Compound  Space group  System  Functional  Remark  Result
c-BN  -  nearest-neighbor Va_{N}–Be_{B} pair, charge -1, spin 1/2, about Cs symmetry, nucleus: B with 3 N at 1.54 to 1.57 Å, with the most spin  r²SCAN on HSE06 geometries  -  ¹¹B nuclear quadrupole coupling eQV_zz/h -1.03 MHz; net spin within the atom's Voronoi cell 0.527 electrons
wurtzite GaN  -  nearest-neighbor Cd_{Ga}–B_{Ga} pair, charge 0, spin 1/2, about C1 symmetry, nucleus: B with 4 N at 1.61 to 1.67 Å, part of the defect, 1.61 Å from the atom with the most spin  DD-PBE0 on HSE06 geometries  the sign means little, as η is near 1  ¹¹B nuclear quadrupole coupling eQV_zz/h -0.19 MHz
3C-CSi  #216  nearest-neighbor B_{Si}–B_{C} pair, 3C polytype, charge -1, spin 1/2, about C3v symmetry, nucleus: B with 3 Si at 1.93 Å and 1 B at 2.06 Å, part of the defect and with the most spin  hybrid DFT (HSE06)  -  ¹¹B nuclear quadrupole coupling eQV_zz/h 2.57 MHz; asymmetry of the EFG tensor 0.00; net spin within the atom's Voronoi cell 0.378 electrons; integrated s spin density inside the atomic PAW sphere 0.019 electrons; atomic p spin population ρp (PAW sphere) 0.200 electrons